Computed values

## P6$_3$/mmc InGaO$_3$(0001) with a Fdd2 PdF$_4$(110) overlayer
r2SCAN+rVV10 results
work of separation: 1.70 J/m²
shortest distance across: 1.90 Å
interface dipole: 1.69 eV

## Bi(0001)/NaCl(110) stack
r2SCAN+rVV10 results
remark: this method failed a lab check: a work of adhesion's change between two substrates
work of separation: 0.26 J/m²
work of adhesion (at most twice the metal's surface energy): 0.26 J/m²
contact angle: 99 degrees

## Pm-3m NiAl(110) on P4/nmm PrSF(001)
r2SCAN+rVV10 results
remark: this method failed a lab check: work of separation
work of separation: 0.98 J/m²

## Tl(0001)/BeO(10$\bar{1}$0) stack
r2SCAN+rVV10 results
remark: this method failed a lab check: a work of adhesion's change between two substrates
work of separation: 0.40 J/m²
work of adhesion (at most twice the metal's surface energy): 0.40 J/m²
contact angle: 99 degrees

## P6$_3$/mmc Co(0001) with a Fm$\bar{3}$m ThSe(100) overlayer
r2SCAN+rVV10 results
work of separation: 2.21 J/m²
shortest distance across: 2.51 Å
contact potential: -2.41 eV

## In(101)/W$_2$C(101) stack
r2SCAN+rVV10 results
work of separation: 2.45 J/m²
work of adhesion (at most twice the metal's surface energy): 1.03 J/m²
contact angle: 0 degrees
spacing: 2.00 Å

## K(110) on ZrO2(001) (tetragonal zirconia structure)
r2SCAN+rVV10 results
remark: this method failed a lab check: a work of adhesion's change between two substrates
work of separation: 0.59 J/m²
work of adhesion (at most twice the metal's surface energy): 0.26 J/m²
contact angle: 0 degrees

## Fm$\bar{3}$m Pd(111) with a R$\bar{3}$m Sb(0001) overlayer
r2SCAN+rVV10 results
work of separation: 2.25 J/m²
shortest distance across: 2.48 Å
contact potential: -1.27 eV

## Fdd2 PtF$_4$(110) with a F$\bar{4}$3m AlAs(110) overlayer
r2SCAN+rVV10 results
work of separation: 2.75 J/m²
shortest distance across: 1.66 Å
interface dipole: -2.69 eV

## Rh(001) on V-ended V3Si(001) (A15 structure)
r2SCAN+rVV10 results
remark: this method failed its lab check
work of separation: 5.99 J/m²
work of adhesion (at most twice the metal's surface energy): 5.99 J/m²
contact angle: 19 degrees

## I4$_1$/amd Sn(100) with a P$\bar{6}$2m Pd$_2$Si(0001) overlayer
r2SCAN+rVV10 results
work of separation: 2.06 J/m²
shortest distance across: 2.70 Å
contact potential: 0.60 eV

## Ir(001) on B-ended W2B(001) (CuAl2 structure)
r2SCAN+rVV10 results
remark: this method failed its lab check
work of separation: 5.20 J/m²
work of adhesion (at most twice the metal's surface energy): 5.20 J/m²
contact angle: 62 degrees

## P4/mmm BaNb$_4$O$_6$(001) with a Pm$\bar{3}$m LaPb$_3$(110) overlayer
r2SCAN+rVV10 results
work of separation: 1.51 J/m²
shortest distance across: 2.46 Å
contact potential: 0.14 eV

## Pnnm CuSe$_2$(010) with an I4/mcm Ta$_5$Ge$_3$(101) overlayer
r2SCAN+rVV10 results
work of separation: 3.32 J/m²
shortest distance across: 2.52 Å
contact potential: -1.25 eV

## Immm Rb$_2$PtS$_2$(001) with a Pnma GdAlO$_3$(001) overlayer
r2SCAN+rVV10 results
work of separation: 0.36 J/m²
shortest distance across: 2.83 Å
interface dipole: 0.88 eV

## Cmcm Al$_2$TiO$_5$(010) with a Fm$\bar{3}$m LuS(100) overlayer
r2SCAN+rVV10 results
remark: this method failed a lab check: work of separation
work of separation: 1.45 J/m²